[r2SCAN+U] SrCu₃Rh₄O₁₂ (Im-3): unscreened Drude plasma frequency ħω_p = 1.80 eV, total solar absorptance of an opaque surface = 67 %, fraction of daylight transmitted by a 10-nm-thick film = 41 %, average imaginary part of the interband relative permittivity (800–2500 nm) = 7.7
[DFT-r2SCAN] Ca₂NiP (Amm2): unscreened Drude plasma frequency ħω_p = 2.61 eV, lowest principal unscreened plasma frequency = 2.14 eV, lowest bulk plasmon energy = 13.10 eV, total solar absorptance of an opaque surface = 58 %, fraction of daylight transmitted by a 10-nm-thick film = 39 %, spectral width of the indefinite-permittivity range = 0.00 eV